formula  symmetry  theory  theoretical band gap [eV]
Ti2MoCu3  P3m1  GGA-PBEsol  0.0